| Crystal | Symmetry | Theory | Remark | Formation energy [eV/atom] |
|---|---|---|---|---|
| Mo<sub>3</sub>Se<sub>8</sub>W | Pm, no. 6 | rev-vdW-DF2 | - | -0.52 |
| Mg<sub>3</sub>Se<sub>4</sub>Zn | P-6m2, no. 187 | SCAN | doubtful: it includes the strain energy of another functional's geometry | -1.17 |
| Cd<sub>3</sub>MnO<sub>4</sub> | P4/mmm, no. 123 | GGA-PBE | - | -1.05 |
| AgFeGe<sub>2</sub>O<sub>6</sub> | C222, no. 21 | PBE+U | - | -1.65 |